Calculated properties

## Ni2Nb2Si3Ge (P4mm)
HSE results
lowest optical phonon at the zone centre (negative if imaginary): 31.39 cm⁻¹

## RuGa₂Al₆ (P6̄2m, hexagonal)
MACE-MPA-0 (machine-learned potential) results
lowest optical phonon at the zone centre (negative if imaginary): 90.26 cm⁻¹

## Fe₂AuNi₄ (Imm2, orthorhombic)
EAM (force field) results
lowest optical phonon at the zone centre (negative if imaginary): 51.53 cm⁻¹

## GeH₃Cl (Cmc2₁, orthorhombic), 4 GPa
rVV10 results
lowest optical phonon at the zone centre (negative if imaginary): 62.75 cm⁻¹

## VAg₃ (I4/mmm, tetragonal)
MACE-MPA-0 (machine-learned potential) results
remark: not the ground state
lowest optical phonon at the zone centre (negative if imaginary): 100.3 cm⁻¹

## Hg₂Cd₂S₃Se (P4/mmm, tetragonal)
MACE-MPA-0 (machine-learned potential) results
lowest optical phonon at the zone centre (negative if imaginary): 31.30 cm⁻¹

## MgMn₂C (R3m, rhombohedral)
GGA-PBEsol results
lowest optical phonon at the zone centre (negative if imaginary): 139.4 cm⁻¹

## BeMg₂SeTe₂ (Imm2, orthorhombic)
SevenNet-0+D3(BJ) (machine-learned potential) results
lowest optical phonon at the zone centre (negative if imaginary): 35.82 cm⁻¹

## Sc₄SnSe₃ (Cmmm, orthorhombic)
PET-OMat-S (machine-learned potential) results
lowest optical phonon at the zone centre (negative if imaginary): 78.03 cm⁻¹

## Hg2Zn2SeTe3 (P-4m2)
GGA-PBEsol results
lowest optical phonon at the zone centre (negative if imaginary): 19.34 cm⁻¹
reflectance at 589 nm: 35.46 %
refractive index at 589 nm: 3.438
extinction coefficient at 589 nm: 1.269
refractive index at 193 nm: 1.404
extinction coefficient at 193 nm: 2.349

## Al4PAs3 (Amm2)
WC results
lowest optical phonon at the zone centre (negative if imaginary): 70.56 cm⁻¹

## BaPd₃Ni₂ (P6/mmm, hexagonal)
GGA-PBEsol results
lowest optical phonon at the zone centre (negative if imaginary): 72.66 cm⁻¹